Simulation summary

HISS predicts that a Si dangling bond (backed by three O) near the interface of SiO2 on Si(001) (model 3) (3.6 Å into the amorphous SiO2 from interface 2, total charge 0, reaction: Si-H + H2O → Si-OH + H2) (remark: one path at one site in one model; an end point may not be fully relaxed; not checked against measurements) has an energy of the initial state relative to the neutral passivated site alone and H2O in the gas of -0.17 eV, an energy of the transition state relative to the neutral passivated site alone and H2O in the gas of 1.52 eV and an energy of the final state relative to the neutral passivated site alone and H2O in the gas of -0.81 eV.